DFT results

In experiments on Si (Fd-3m), the Poisson's ratio is 0.23 (substrate, approximate), the microindentation hardness is 1150 kgf/mm², the longitudinal speed of sound is 8.98 km/s (cubic, 0 K), the transverse speed of sound is 5.33 km/s and the Debye temperature is 640 K (bulk value). According to r2SCAN meta-GGA, diamond cubic silicon (space group Fd-3m) has a VRH Poisson's ratio of 0.212, an empirically estimated Vickers hardness of 10.47 GPa, a polycrystalline longitudinal sound velocity of 9.048 km s⁻¹, an isotropic aggregate VS of 5.470 km s⁻¹ and an elastic-constant Debye temperature TD of 661.9 K. At the PET-MAD-S 1.6 (machine-learned potential) level, strontium hafnate (SrHfO3) (space group Imma) (uniaxially strained by +1% along [100], zero transverse strain) shows an E_strained − E_unstrained of 1.236 meV per atom and a uniaxial stress (tension positive) of 2.870 GPa. According to WC, GaAl3N4 (space group P-43m) (+5.4% shear strain between [001] and [110]) has a harmonic mean of the directional hole effective masses of 0.661 mₑ. At the DFT (PBEsol) level, ScYO3 (space group P63/mmc) shows a calculated minimum direct energy gap of 3.357 eV. At the DFT (PBE) level, Sr3ZrTi2O9 (space group P4/mmm) shows an a-axis lattice constant of 4.034 angstrom, a lattice constant c of 12.01 angstrom, a crystallographic density Dx of 5.044 g cm⁻³ and an average nearest-neighbor distance ⟨dNN⟩ of 2.144 angstrom. According to r2SCAN meta-GGA, AlWMo2 (space group P2/m) ((100) in-plane biaxial strain of -1.6%) has a DOS within ~0.2 eV of EF of 0.646 states/eV per atom, an avg. Fermi velocity vF of 4.342 10⁵ m/s, an E_strained − E_unstrained of 11.64 meV per atom and an avg. in-plane stress (+ = tension) of -7.381 GPa. According to PET-OMat-S (machine-learned potential), GeSi2 (space group Cm) (-0.75% [001] uniaxial strain) has an E_strained − E_unstrained of 0.457 meV per atom and a uniaxial stress (tension positive) of -0.908 GPa. According to SevenNet-0 (machine-learned potential), ordered Ga1.5Al0.5O3 (space group Cm) (-0.75% [001] uniaxial strain) has an E_strained − E_unstrained of 0.386 meV per atom and a uniaxial stress (tension positive) of -1.561 GPa.